{"formula": "the transition state of the gas-phase ligand exchange Co(CH2CHCH2)(CO)3 + SiCl4 → CoCl(CO)3 + SiCl3CH2CHCH2", "case": "singlet path, step 2 of 2", "xc": "ωB97X-V", "length of the Co–C bond that is cleaved in the reaction [Å]": 2.31, "Mayer bond order of the Co–C bond broken in the reaction": 0.36, "length of the Si–Cl bond that is cleaved in the reaction [Å]": 3.12, "Mayer bond order of the Si–Cl bond broken in the reaction": 0.09, "Co–Cl distance (bond formed in the reaction) [Å]": 2.24, "Mayer bond index of the Co-Cl bond that the reaction creates": 0.92}